DFT results

With r2SCAN, we obtain for VFePtPd (I-4m2, #119) (remark: doubtful) a DOS within ~0.2 eV of E<sub>F</sub> of 0.677 states/eV per atom, an average Fermi velocity of 2.874 10⁵ m/s, a spin polarization ratio near the Fermi energy of -62.16 % and a maximum site-projected spin moment of 3.118 μ_B.